Calculations on GaAgTeSe (space group I212121) with r2SCAN+rVV10 yield a bulk modulus B of 52 GPa. With DFT-r2SCAN, we obtain for ordered Sr0.5Ca0.5Cu (space group Pmma) a bulk modulus B of 33 GPa. Calculations on Ho6Pd2In (space group Immm) with DFT-r2SCAN yield a bulk modulus B of 65 GPa. Calculations on Sn2Cu2Sr (space group C2/m) with DFT-r2SCAN yield a bulk modulus B of 62 GPa. Calculations on SnHg2Gd (space group P4/mmm) with DFT-r2SCAN yield a bulk modulus B of 64 GPa. Calculations on Co4La2Ba2O11 (space group Pmmm) with r2SCAN+U yield a bulk modulus B of 139 GPa. Calculations on Sb2Se (space group P-3m1) with r2SCAN+rVV10 yield a bulk modulus B of 36 GPa. Calculations on MnNa4O4 (space group P-1) with r2SCAN+U yield a bulk modulus B of 59 GPa. Calculations on V2Sm2O7 (space group Fd-3m) with r2SCAN+U yield a bulk modulus B of 208 GPa. With r2SCAN+rVV10, we obtain for ordered BeGe0.5Si0.5P2 (space group I-4) a bulk modulus B of 97 GPa. Calculations on InSc4Te6 (space group Cmcm) with r2SCAN+rVV10 yield a bulk modulus B of 42 GPa. Calculations on zinc arsenate (Zn3(AsO4)2) (space group P21/c) with r2SCAN+rVV10 yield a bulk modulus B of 77 GPa. Calculations on BiSnZnSb (space group R3m) with r2SCAN+rVV10 yield a bulk modulus B of 45 GPa. Calculations on Li8Fe4O11 (space group P1) with DFT-r2SCAN yield a bulk modulus B of 98 GPa. Calculations on Zn2CuPt (space group Pmmn) with DFT-r2SCAN yield a bulk modulus B of 159 GPa. Calculations on Tc2VZr (space group Fm-3m) with DFT-r2SCAN yield a bulk modulus B of 208 GPa. Calculations on Ni3S8 (space group R-3) with r2SCAN+rVV10 yield a bulk modulus B of 81 GPa. Calculations on Sc6GeTe5 (space group C2/m) with DFT-r2SCAN yield a bulk modulus B of 65 GPa. With r2SCAN+rVV10, we obtain for In4PtMg (space group I4/mcm) a bulk modulus B of 76 GPa. With r2SCAN+rVV10, we obtain for CsPr(CO3)2 (space group P-1) a bulk modulus B of 51 GPa. Calculations on Cu5K2Te5 (space group Cmcm) with DFT-r2SCAN yield a bulk modulus B of 27 GPa. Calculations on Nb2TiC2 (space group C2/c) with r2SCAN+rVV10 yield a bulk modulus B of 215 GPa. With DFT-r2SCAN, we obtain for InAu5Pr3 (space group Pmn21) a bulk modulus B of 83 GPa. With r2SCAN+rVV10, we obtain for ordered Mg0.75Zn0.25Te (space group P-43m) a bulk modulus B of 41 GPa.